DFT results

Q: What does GGA-PBEsol give for tetragonal Al4AsSb3 (I-42m)?
A: The vt (polycrystal) is 2.740 km s⁻¹ and the Debye temperature derived from elastic moduli is 300.9 K.

Task: estimate the LDA result for orthorhombic ScNiC2 (Amm2).
Answer: vt (polycrystal) 4.628 km s⁻¹ and Debye temperature derived from elastic moduli 710.2 K